First-principles data

Crystal	Space group	Theory	Remark	Result
LiHf2Al3	R-3m	DFT-r2SCAN	-	largest site-resolved magnetic moment 0.36 μB; spontaneous magnetization 0.00 T; abs((N_↑ − N_↓)/(N_↑ + N_↓)) at EF 0.0 %; FM stabilisation energy against the most favourable competing order -1 meV per magnetic atom
NaCa2Co3O9	P-3c1, #165	DFT-r2SCAN	the magnetic order is undecided	largest site-resolved magnetic moment 2.13 μB; spontaneous magnetization 0.64 T; abs((N_↑ − N_↓)/(N_↑ + N_↓)) at EF 72 %
nickel(III) fluoride	P-1, #2	r²SCAN+U	-	largest site-resolved magnetic moment 1.63 μB; spontaneous magnetization 0.27 T; FM stabilisation energy against the most favourable competing order 11 meV per magnetic atom
Cu2OF2	Fddd	DFT-r2SCAN	-	largest site-resolved magnetic moment 0.67 μB; spontaneous magnetization 0.00 T; FM stabilisation energy against the most favourable competing order -18.5 meV per magnetic atom
LiLa4AlSi4	P4/m	r²SCAN+rVV10	-	largest site-resolved magnetic moment 0.08 μB; spontaneous magnetization 0.05 T; abs((N_↑ − N_↓)/(N_↑ + N_↓)) at EF 1 %; FM stabilisation energy against the most favourable competing order 25 meV per magnetic atom
KMo2F6	I4/mmm, #139	r²SCAN+U	-	largest site-resolved magnetic moment 2.08 μB; spontaneous magnetization 0.00 T; abs((N_↑ − N_↓)/(N_↑ + N_↓)) at EF 0.0 %; FM stabilisation energy against the most favourable competing order -22 meV per magnetic atom
Cu3PdO4	P2/m, #10	DFT-r2SCAN	-	largest site-resolved magnetic moment 0.62 μB; spontaneous magnetization 0.13 T; abs((N_↑ − N_↓)/(N_↑ + N_↓)) at EF 75 %; FM stabilisation energy against the most favourable competing order -34 meV per magnetic atom
Mn2FeP	I-4, #82	DFT-r2SCAN	-	largest site-resolved magnetic moment 3.22 μB; spontaneous magnetization 0.47 T; abs((N_↑ − N_↓)/(N_↑ + N_↓)) at EF 13 %; FM stabilisation energy against the most favourable competing order -38 meV per magnetic atom
Gd2NiSb2	P6_3mc, #186	DFT-r2SCAN	-	largest site-resolved magnetic moment 7.10 μB; spontaneous magnetization 0.00 T; abs((N_↑ − N_↓)/(N_↑ + N_↓)) at EF 0.0 %; FM stabilisation energy against the most favourable competing order -4 meV per magnetic atom
GdPdGa2	Cmcm, #63	DFT-PBE	-	largest site-resolved magnetic moment 6.98 μB; spontaneous magnetization 1.10 T; abs((N_↑ − N_↓)/(N_↑ + N_↓)) at EF 25 %; FM stabilisation energy against the most favourable competing order 3 meV per magnetic atom
Lu2Co15Ni2	R-3m	DFT-r2SCAN	-	largest site-resolved magnetic moment 1.90 μB; spontaneous magnetization 1.32 T; abs((N_↑ − N_↓)/(N_↑ + N_↓)) at EF 65 %; FM stabilisation energy against the most favourable competing order 138 meV per magnetic atom
NiAuO2	P63/mmc	DFT-r2SCAN	-	largest site-resolved magnetic moment 1.13 μB; spontaneous magnetization 0.26 T; abs((N_↑ − N_↓)/(N_↑ + N_↓)) at EF 96 %; FM stabilisation energy against the most favourable competing order 4 meV per magnetic atom
Ti3NbO8	P2/m, #10	DFT-r2SCAN	the magnetic order is undecided	largest site-resolved magnetic moment 0.11 μB; spontaneous magnetization 0.05 T; abs((N_↑ − N_↓)/(N_↑ + N_↓)) at EF 64 %; FM stabilisation energy against the most favourable competing order 2 meV per magnetic atom
Rb2CoCl5	P4/mmm, #123	r²SCAN+U+rVV10	-	largest site-resolved magnetic moment 2.11 μB; spontaneous magnetization 0.00 T; FM stabilisation energy against the most favourable competing order -46 meV per magnetic atom
MnGaSi	P4/nmm, #129	DFT-r2SCAN	-	largest site-resolved magnetic moment 2.39 μB; spontaneous magnetization 0.62 T; abs((N_↑ − N_↓)/(N_↑ + N_↓)) at EF 35 %; FM stabilisation energy against the most favourable competing order 34 meV per magnetic atom
Li2NiF5	C2/m	r²SCAN+U	-	largest site-resolved magnetic moment 0.89 μB; spontaneous magnetization 0.00 T; FM stabilisation energy against the most favourable competing order -77 meV per magnetic atom